| formula | system | method | remark | result |
|---|---|---|---|---|
| bond scission of adsorbed CoF2 that gives CoF* and F* on cobalt (0001) | - | optB88-vdW//rev-vdW-DF2 | the same calculation in rev-vdW-DF2 missed its lab check | E_TS − E_IS, with the adsorbed reactant as initial state 0.45 eV |
| reaction Al(C2H5)2(MeCp)* → Al(C2H5)(MeCp)* + C2H5* on Al/Sc-terminated Al3Sc(111) | - | rev-vdW-DF2 | this method missed its lab check | E_TS − E_IS, with the adsorbed reactant as initial state 0.50 eV; energy of the activated complex relative to the reactant in the gas phase -1.17 eV |
| reaction Ru(C6H6)(chd)* → Ru(C6H6)* + chd* on Ru(0001) precovered with 1.3 chd per nm² | 1.59 nm² cell, chd: 1,3-cyclohexadiene | RPBE//rev-vdW-DF2 | the search may have missed a lower arrangement of the layer; only an estimate, as no saddle converged; the reactant is unbound in this method, so this means little | E_TS − E_IS, with the adsorbed reactant as initial state 3.50 eV |
| dissociation of adsorbed CHNH into HCN* and H* on Si-terminated t-WSi2(112) (tetragonal) | - | rev-vdW-DF2 | this method missed its lab check | E_TS − E_IS, with the adsorbed reactant as initial state 1.04 eV |